We ran r²SCAN on r²SCAN+rVV10 geometries on a freestanding (100)-oriented film of rocksalt GaN (Fm-3m, 8 cation layers thick) (2×2 slab model with a 36 Å² cross section, 3 H2O added to each of its two faces) (remark: not checked against measurements; it may have no barrier to the lower form; sensitive to the arrangement of H; only metastable) and found that its absolute difference in E_vac between the top and bottom surfaces is 0.01 eV.
When an unsupported (111) nanosheet of 5 cation layers taken from the cubic P-43m polymorph of HfO2 (44 Å² surface cell, 4 H2O added to each of the top and bottom faces) is calculated with LDA on r²SCAN+rVV10 geometries (remark: not checked against measurements; the film left that phase as it relaxed, and what it became depends on the search; some molecules are loosely bound and turn easily; sensitive to the arrangement of H), the absolute difference in E_vac between the top and bottom surfaces is 3.21 eV.
We ran PBEsol on r²SCAN+rVV10 geometries on a free-standing ZrO2 slab (parent phase: tetragonal P42/nmc, orientation: (110), cation layers: 6) (hkl for a 3.6 × 3.6 × 5.2 Å cell, surface substitution of 1 × (2 N for 3 O) per 26 Å² cell per side) (remark: not checked against measurements; it may have no barrier to the lower form; only metastable) and found that its absolute difference in E_vac between the top and bottom surfaces is 0.01 eV.
When a vacuum-separated Hf0.5Zr0.5O2 (101) slab containing 8 cation layers and constructed from the monoclinic structure (space group P21/c) (alternating Hf and Zr planes, 3 H2O adsorbed per 41 Å² cell on each surface) is calculated with LDA on r²SCAN+rVV10 geometries (remark: not checked against measurements; sensitive to the arrangement of H), the absolute difference in E_vac between the top and bottom surfaces is 0.01 eV.
We ran r²SCAN+rVV10 on a freestanding (010)-oriented brookite (Pbca) TiO2 film 6 cation layers thick (hkl in the 9.2 × 5.4 × 5.1 Å cell setting, 5 H2O/47 Å² adsorbed on each face) (remark: not checked against measurements; some molecules are loosely bound and turn easily; sensitive to the arrangement of H) and found that its absolute difference in E_vac between the top and bottom surfaces is 0.00 eV and its ionisation potential shift relative to the clean slab (measured from the bulk valence band maximum, averaged over the two faces) is -0.34 eV.